DFT results

r2SCAN meta-GGA predicts that W₃MoO₁₂ in #8 (+2.4% uniaxial strain along [100], other dimensions held) (remark: doubtful) has an electron effective mass of 0.47 electron masses. DFT (PBEsol) predicts that Ba3SrSi8 in Cmmm (+0.8% biaxial strain in the (001) plane) has a calculated band gap of 0.0 eV. rev-vdW-DF2 predicts that CuSn₃O₄ in #99 (+1% biaxial strain in the (001) plane, other dimensions held) has a mean distance to the nearest neighbour of 2.148 Å, a shortest distance from Sn to its first shell of neighbours of 2.248 Å and a longest distance from Sn to its first shell of neighbours of 2.269 Å. DFT (PBEsol) gives willemite-II trisilicon tetranitride a static dielectric constant of 9. Measurements on Si3N4 (amorphous) find a static permittivity of 7.5 (298 K).